Calculated properties

Calculations on the (001) surface of LiBeN (space group P21/c) (7.1 Å film) with PBEsol+D3(BJ) yield a valence band maximum below the vacuum level of 4.97 eV.
With DFT (PBEsol), we obtain for a BaZrF6(110) slab (space group Cmme) (6.3-Å-thick slab) a valence band maximum below the vacuum level of 8.16 eV.
With DFT-LDA, we obtain for the (010) surface of NaHgSe (space group C2/m) (10.7 Å film) a valence band maximum below the vacuum level of 5.13 eV.
Calculations on a (100)-oriented slab of CaAl2Se4 (roughly 7 angstroms thick, using the ordered phase's crystallographic axes, outermost selenium atoms replaced by sulfur) with TASK yield a valence band maximum below the vacuum level of 6.75 eV.
With WC, we obtain for a PbN3Br(010) slab (space group Pnma) (4.2-Å-thick slab) a valence band maximum below the vacuum level of 6.37 eV.
With mBEEF, we obtain for an ultrathin sheet of ordered Zr0.5Ti0.5Se2 (space group C2/m) (2-layer-thick film) a valence band maximum below the vacuum level of 5.86 eV.
With DFT (r2SCAN), we obtain for the (001) surface of scheelite-type ScVO4 (space group I41/a) (10.5 Å film) a valence band maximum below the vacuum level of 8.12 eV.
With hybrid DFT (HSE06), we obtain for the (110) surface of RbCl2F (space group P4/mmm) (16.8 Å film) a valence band maximum below the vacuum level of 7.25 eV.
With HISS, we obtain for an InGaPAs(100) slab (space group Pmm2) (10.1-Å-thick slab) a valence band maximum below the vacuum level of 5.60 eV.
Calculations on an ultrathin sheet of BiSF with LAK (remark: doubtful) yield a valence band maximum below the vacuum level of 7.39 eV.
Calculations on an ultrathin sheet of ScInSnF6 (space group P3) (2-layer-thick film) with DFT-LDA (remark: doubtful) yield a valence band maximum below the vacuum level of 8.00 eV.
With DFT (r2SCAN), we obtain for the (010) surface of SnBiSe3 (space group P21/m) (8.1 Å film) a valence band maximum below the vacuum level of 5.17 eV.
Calculations on a Na2TlAs(010) slab (space group P21/m) (6.8-Å-thick slab) with optPBE-vdW yield a valence band maximum below the vacuum level of 3.76 eV.
Calculations on a Ga3BN2P2(11-20) slab (space group P3m1) (6.7-Å-thick slab) with DFT (PBEsol) yield a valence band maximum below the vacuum level of 5.28 eV.
Calculations on a (110) film of FrTlCl3 (about 8 Å thick) with mBEEF yield a valence band maximum below the vacuum level of 6.85 eV.
With hybrid DFT (HSE06), we obtain for the (100) surface of CsPb2Cl5 (space group Immm) (10.8 Å film) a valence band maximum below the vacuum level of 6.84 eV.